Computed values

ScBN2 in P4/mmm / PET-OMAD-S (machine-learned potential) / volume 9.1 Å³ per atom
tin zirconium titanium oxide (Sn2ZrTiO6) in R3m / MACE-MPA-0 (machine-learned potential) / volume 14.4 Å³ per atom